## K4MnO3I2 (C2/m)
r²SCAN+rVV10 results
mass per unit volume: 2.75 g/cm3
energy relative to the most stable decomposition products: 66 meV atom⁻¹
E<sub>coh</sub> per atom: 3.67 eV atom⁻¹

## thallium hexafluoroaluminate (C2/m)
PBE0 results
ΔE<sub>f</sub>: -2.6 eV atom⁻¹

## zinc nitrate (R-3)
r²SCAN+rVV10 results
mass per unit volume: 3.28 g/cm3
energy relative to the most stable decomposition products: 13 meV atom⁻¹
E<sub>coh</sub> per atom: 3.78 eV atom⁻¹

## FeO (P-1)
r²SCAN+U results
mass per unit volume: 5.72 g/cm3
energy relative to the most stable decomposition products: 34 meV atom⁻¹
N(E<sub>F</sub>): 0.05 per eV per atom
measured: FeO (cubic, Fm-3m): density 5700 kg/m³ (298 K)

## BaRuP (P4/nmm)
r²SCAN+rVV10 results
volume per atom: 27 Å³ per atom

## cesium silver zirconium telluride Cs<sub>2</sub>Ag<sub>2</sub>ZrTe<sub>4</sub> (C222)
HSE results
magnetization M: 0.0 Bohr magnetons per atom

## Cr2O3(AsO4) (P1)
r²SCAN+U results
mass per unit volume: 3.41 g/cm3
energy relative to the most stable decomposition products: 35 meV atom⁻¹

## PbB<sub>2</sub>O<sub>3</sub>F<sub>2</sub> (P31m)
GGA-PBE results
ΔE<sub>f</sub>: -2.4 eV atom⁻¹

## CdI2-type hafnium diselenide
r²SCAN+D3 results
ΔE<sub>f</sub>: -1.6 eV atom⁻¹

## lithium manganese technetium bromide LiMnTcBr<sub>6</sub> (P312)
r²SCAN+U+rVV10 results
remark: the magnetic order is undecided
magnetization M: 0.0 Bohr magnetons per atom

## scandium magnesium nickel silicide Sc<sub>3</sub>MgNi<sub>2</sub>Si<sub>4</sub> (Cm)
r²SCAN results
volume per atom: 16 Å³ per atom

## iron nickel boride Fe<sub>2</sub>NiB (Pnma)
r²SCAN results
volume per atom: 10 Å³ per atom

## rubidium manganese fluoride RbMnF<sub>4</sub> (C2/m)
r²SCAN+U results
ΔE<sub>f</sub>: -3.0 eV atom⁻¹

## cesium indium oxide CsIn<sub>3</sub>O<sub>5</sub> (Pnma)
r²SCAN results
calculated band gap E<sub>g</sub>: 2.1 eV

## Dy-Pd-Pt-In compound DyPdPtIn (P4/nmm)
GGA-PBE results
compression modulus: 113 GPa

## CsWOF5 (Cm)
DD-r²SCANH with spin-orbit coupling results
calculated band gap E<sub>g</sub>: 8.8 eV